PBEsol predicts that Si: the Si(001) surface with 4 N and 2 H added, structure 331fc8 has an energy referenced to the starting point of -4.59 eV.